Computed values

With r2SCAN meta-GGA, we obtain for an ordered alloy with Si on 1 of 8 In sites in InP (space group F-43m) (neutral In7SiP8 cell of symmetry F-43m, in tension along [111], other stresses relaxed) (remark: on a k-mesh that may miss the band edges) a calculated energy gap E_g at 0% elongation (top of the filled states to bottom of the empty states, vanishing if the solute adds free electrons or holes) of 0.00 eV, a calculated energy gap E_g at 1% elongation (top of the filled states to bottom of the empty states, vanishing if the solute adds free electrons or holes) of 0.00 eV, a calculated energy gap E_g at 2.5% elongation (top of the filled states to bottom of the empty states, vanishing if the solute adds free electrons or holes) of 0.00 eV, a calculated energy gap E_g at 5% elongation (top of the filled states to bottom of the empty states, vanishing if the solute adds free electrons or holes) of 0.00 eV, a calculated energy gap E_g at 7.5% elongation (top of the filled states to bottom of the empty states, vanishing if the solute adds free electrons or holes) of 0.00 eV and a calculated energy gap E_g at 10% elongation (top of the filled states to bottom of the empty states, vanishing if the solute adds free electrons or holes) of 0.00 eV. With HSE06 on r2SCAN geometries, we obtain for tetragonal tin(IV) oxide (space group No. 136) (rutile structure, shear on the (010) plane in the [001] direction, remaining stresses relaxed to zero) (remark: on a coarse k-mesh that may miss the band edges) an E_g at σ_max(r2SCAN) of 2.30 eV.